| Crystal | Space group | Case | Functional | Remark | Result |
|---|---|---|---|---|---|
| RbNiBr₃ (rubidium nickel tribromide) | P6₃/mmc, #194 | neutral fluorine in an interstitial position (Fᵢ), periodic cell with 30 atoms | PBEsol+DMFT | not the ground state | largest lasting moment of a d shell in the paramagnet 1.852 μB; largest instantaneous moment of a d shell 1.895 μB |
| NiO | P42/mmc | - | PBEsol+DMFT | - | largest lasting moment of a d shell in the paramagnet 1.804 μB; largest instantaneous moment of a d shell 1.860 μB |
| Nb₃ON₂ | P4/mmm, #123 | - | PBEsol+DMFT | - | largest lasting moment of a d shell in the paramagnet 0.088 μB; largest instantaneous moment of a d shell 1.608 μB; mass enhancement of the quasiparticles 1.097 |
| MgCo3Al2 | - | (110) film, about 8 Å thick, with In for the outermost Al | PBEsol+DMFT | - | largest lasting moment of a d shell in the paramagnet 0.601 μB; largest instantaneous moment of a d shell 1.443 μB; mass enhancement of the quasiparticles 1.885 |